We ran binary-encounter-Bethe (BEB) theory on Hartree-Fock orbitals with an ωB97M-V threshold on gaseous Hf(NH2)(NMe2)2 (name: amidobis(dimethylamido)hafnium) (remark: not checked against measurements; Hartree-Fock's electronic state may differ from DFT's) and found that its electron-impact ionisation rate coefficient for Maxwellian electrons at kT = 2 eV is 2.2e-15 m³/s, its electron-impact ionisation rate coefficient for Maxwellian electrons at kT = 3 eV is 9.5e-15 m³/s, its electron-impact ionisation rate coefficient for Maxwellian electrons at kT = 5 eV is 4.2e-14 m³/s and its electron-impact ionisation rate coefficient for Maxwellian electrons at kT = 10 eV is 1.8e-13 m³/s. We ran binary-encounter-Bethe (BEB) theory on Hartree-Fock orbitals with an ωB97M-V threshold on gaseous SnF4(OMe2) (name: (dimethyl ether)tetrafluorotin) (remark: not checked against measurements) and found that its electron-impact ionisation rate coefficient for Maxwellian electrons at kT = 2 eV is 4.1e-17 m³/s, its electron-impact ionisation rate coefficient for Maxwellian electrons at kT = 3 eV is 6e-16 m³/s, its electron-impact ionisation rate coefficient for Maxwellian electrons at kT = 5 eV is 6.7e-15 m³/s and its electron-impact ionisation rate coefficient for Maxwellian electrons at kT = 10 eV is 5.4e-14 m³/s.